Au3AsS3 (P-43m) by r2SCAN+rVV10 -> net magnetic moment 0.00 μB/atom
Sr4RuO6 (R-3c) by hybrid DFT (HSE06) (remark: with a line 83% as strong at 395 cm⁻¹) -> frequency of the strongest infrared line in HSE06 441 cm⁻¹